Simulation summary

Compound & Symmetry & Theory & Calculated energy gap [eV] \\
\hline
Al6NP5 & P3m1 & sX-LDA & 1.0 \\